Compound  Symmetry  System  Theory  Remark  Result
Al6PSb3As2  Pm  -  DFT (r2SCAN)  -  ΔH_f -0.4 eV/atom
Mg  Fm3̄m, no. 225  (311) slab, film thickness 9.5 Å  DFT-PBEsol  -  density of states within about 0.2 eV of the Fermi energy 0.517 states/eV per atom
TaWMo  P3m1, no. 156  neutral molybdenum-site vacancy, simulation box of 27 atoms  DFT-PBE  -  mean outward NN displacement Δr around the defect -0.049 angstrom; maximum atomic displacement in the host lattice 0.147 angstrom
naquite (FeSi)  -  (001) slab, film thickness 8.9 Å  DFT-PBEsol  doubtful  work function 4.6 eV
Hf2Zr2N3  R3m  (11-20) surface, 4.8 Å film  DFT-PBE  -  avg. NN distance r_NN 2.107 angstrom; slab thickness between the outermost nuclei 3.182 angstrom; shortest interatomic contact 2.005 angstrom
Li₂GeO₃  Cmc2₁, no. 36  (100) slab, film thickness 9.6 Å  DFT-PBEsol  -  surface energy per unit area 0.6 J/m²
L12 Ni3Fe  Pm-3m  (111) surface, 4.1 Å film  DFT-PBEsol  doubtful: it includes the strain energy of another functional's geometry  surface energy per unit area 2.4 J/m²
ZrTe₅  Cmcm, no. 63  neutral zirconium-site vacancy, supercell of 36 atoms, under tellurium-rich conditions  DFT (LDA)  doubtful: it includes the strain energy of another functional's geometry  defect formation energy 1.9 eV